DFT results

We ran r2SCAN on HSE06 geometries on Ga on N's site in wurtzite GaN in P63mc (charge 0, spin 1, about C3v symmetry) and found that its summed spin population Σρ(Ga) is 1.30 electrons and its summed spin population Σρ(N) is 0.70 electrons.

When the etch step *MoCl2 + *Cl → MoCl3(g) (the Mo is an adatom, and takes Cl from the terrace) on Mo(110) with a terrace Cl density of 3.6 per nm² (1.12 nm² cell) is calculated with RPBE//r2SCAN+rVV10 (remark: not checked against measurements; a higher saddle may lie on the way; other bonds change too; the open-shell product is less sure), the highest overall barrier between any state and a later state, with the desorption step counted is 4.11 eV.

We ran rev-vdW-DF2//r2SCAN+rVV10 on the reaction [C4H10O3P]H* + MoCl5 → [C4H10O3P]MoCl4* + HCl at a full inhibitor layer of butylphosphonic acid (bound by BuPO3H2 → PC4H10O3* + ½ H2; 5.4 per nm²) on W(110) (clean surface) (1.48 nm² cell) (remark: not checked against measurements) and found that its reaction energy from the separated reactants to the separated products is 0.79 eV.

When an O atom (bonded to 2 In and 1 Ga at 1.87 to 2.11 Å) in amorphous InGaZnO4 of low density (5.53 g/cm³) (defect-free, quenched sample 4) is calculated with HSE06 on r2SCAN geometries (remark: such values missed their lab check; a learned potential made the glass), the ¹⁷O quadrupolar coupling constant C_Q is 2.56 MHz.